AuAsTe (P21/c), (110) surface, 8.4 Å film / r²SCAN / surface energy γ 0.4 J/m2
Mo2RhNi (110) (Pmmm, #47), 8.8 Å thick / HISS (remark: doubtful: it includes the strain energy of another functional's geometry) / surface energy γ 2.8 J/m2
MgPb2SnTe4 (P2/m), neutral Li interstitial, 32-atom cell, from the pure elements / r²SCAN / E_form -0.1 eV
YLuO3 (R3c, #161) / DD-r2SCANH / calculated largest E_g near the Fermi energy 7.143 eV / calculated energy gap between occupied and unoccupied states 7.143 eV
TaNb5As2P4 (Cm, #8), neutral Ta antisite on the Nb site (TaNb) (site 4 of 5), 36-atom simulation cell / SG4 / average DOS within approximately ±0.4 eV of the Fermi level 0.245 states/eV per atom
La3CuN3 (P4/mmm, #123), neutral N vacancy (VN) (next to 1 Cu), supercell size: 28 atoms, reference: pure elements / r2SCAN+SOC / E_form 3.0 eV
Y5ScN6 (C2/m, #12) / HSE / calculated band gap 1.1 eV
Ta3Mo2 (I4/mmm, #139), vanadium replacing Mo, substituted fraction x = 1/10 / HSE / substitutional energy 0.5 eV
KGa3 (F222, #22), Ge replacing Ga (GeGa) (4-fold site), substituted fraction x = 1/18 / PET-OMat-S+D3(BJ) (machine-learned potential) / substitutional energy 0.2 eV
VAgGa (P4/nmm), W substituting for V, 1 in 8 / r2SCAN+SOC / average DOS within approximately ±0.4 eV of the Fermi level 0.449 states/eV per atom
KInSbH (11-20) (R3m, #160), 9.1 Å thick / MS-PBEl (remark: doubtful: it includes the strain energy of another functional's geometry) / surface energy γ 0.3 J/m2
V7Ru5 (Cmmm, #65) / HISS / average DOS within approximately ±0.4 eV of the Fermi level 0.768 states/eV per atom